AlSi7C7N in R3m, carriers: electrons | PBEsol, with HSE06's band energies | electron mobility along the highest-mobility axis (full matrix elements): 2500 cm2/V·s | ab-plane electron mobility μ_e for tetragonal, trigonal or hexagonal symmetry: 2500 cm2/V·s | μ_n (∥ c): 2400 cm2/V·s | μ(m*_DOS/m_0)^(3/2) for electrons: 410 cm2/V·s | τ_m (electrons): 430 fs | absolute value of the Seebeck coefficient S at n = 10¹⁸ cm⁻³ (n-type, same model): 290 μV/K
CuZn2AlSe4 in I-42m, carriers: electrons | PBEsol, with HSE06's band energies | electron mobility along the highest-mobility axis (full matrix elements): 860 cm2/V·s | ab-plane electron mobility μ_e for tetragonal, trigonal or hexagonal symmetry: 860 cm2/V·s | μ_n (∥ c): 850 cm2/V·s | μ(m*_DOS/m_0)^(3/2) for electrons: 49 cm2/V·s | τ_m (electrons): 77 fs | absolute value of the Seebeck coefficient S at n = 10¹⁸ cm⁻³ (n-type, same model): 220 μV/K
LiAsO3 (lithium metaarsenate) in No. 161, carriers: electrons | PBEsol, with HSE06's band energies | electron mobility along the highest-mobility axis (full matrix elements): 120 cm2/V·s | ab-plane electron mobility μ_e for tetragonal, trigonal or hexagonal symmetry: 84 cm2/V·s | μ_n (∥ c): 120 cm2/V·s | μ(m*_DOS/m_0)^(3/2) for electrons: 47 cm2/V·s | τ_m (electrons): 34 fs | absolute value of the Seebeck coefficient S at n = 10¹⁸ cm⁻³ (n-type, same model): 380 μV/K
SnGeBr8 in No. 216, carriers: electrons | PBEsol, with HSE06's band energies | electron mobility along the highest-mobility axis (full matrix elements): 77 cm2/V·s | μ(m*_DOS/m_0)^(3/2) for electrons: 19 cm2/V·s | τ_m (electrons): 18 fs | absolute value of the Seebeck coefficient S at n = 10¹⁸ cm⁻³ (n-type, same model): 330 μV/K | share of electron resistivity from LA and TA phonon scattering (nearest 5%): 20 % | electron density-of-states effective mass (HSE06): 0.39 m₀
WMoSe4 in P-6m2, carriers: electrons | PBEsol, with HSE06's band energies | electron mobility along the highest-mobility axis (full matrix elements): 350 cm2/V·s | ab-plane electron mobility μ_e for tetragonal, trigonal or hexagonal symmetry: 350 cm2/V·s | μ_e ∥ c in a uniaxial crystal: 350 cm2/V·s | electron weighted mobility μ_w: 570 cm2/V·s | τ_m (electrons): 120 fs | absolute value of the Seebeck coefficient S at n = 10¹⁸ cm⁻³ (n-type, same model): 470 μV/K
ScTeI in Pmmn, carriers: electrons | PBEsol, with HSE06's band energies | electron mobility along the highest-mobility axis (full matrix elements): 33 cm2/V·s | μ(m*_DOS/m_0)^(3/2) for electrons: 43 cm2/V·s | τ_m (electrons): 11 fs | absolute value of the Seebeck coefficient S at n = 10¹⁸ cm⁻³ (n-type, same model): 510 μV/K | share of electron resistivity from LA and TA phonon scattering (nearest 5%): 5 % | electron density-of-states effective mass (HSE06): 1.46 m₀
Rb2O2 (dirubidium peroxide) in No. 71, carriers: electrons | PBEsol, with HSE06's band energies | electron mobility along the highest-mobility axis (full matrix elements): 20 cm2/V·s | μ(m*_DOS/m_0)^(3/2) for electrons: 23 cm2/V·s | τ_m (electrons): 7 fs | absolute value of the Seebeck coefficient S at n = 10¹⁸ cm⁻³ (n-type, same model): 460 μV/K | share of electron resistivity from LA and TA phonon scattering (nearest 5%): 0.00 % | electron density-of-states effective mass (HSE06): 1.21 m₀
GeO2 (germanium(IV) oxide) in No. 205, carriers: electrons | PBEsol, with HSE06's band energies | electron mobility along the highest-mobility axis (full matrix elements): 630 cm2/V·s | μ(m*_DOS/m_0)^(3/2) for electrons: 65 cm2/V·s | τ_m (electrons): 81 fs | absolute value of the Seebeck coefficient S at n = 10¹⁸ cm⁻³ (n-type, same model): 250 μV/K | share of electron resistivity from LA and TA phonon scattering (nearest 5%): 5 % | electron density-of-states effective mass (HSE06): 0.22 m₀